{"formula": "Al5As4Sb", "sg": "I-4", "case": "-1.6% uniaxial strain along [001]", "xc": "r²SCAN", "remark": "without LO-TO splitting", "highest phonon wavenumber at q = 0 (without LO–TO splitting) [cm^-1]": 354}
{"formula": "tetragonal Rh5Co", "sg": "P4/mmm", "case": "under 3 GPa pressure", "xc": "GGA-PBEsol", "relative volume variation [%]": -1.045}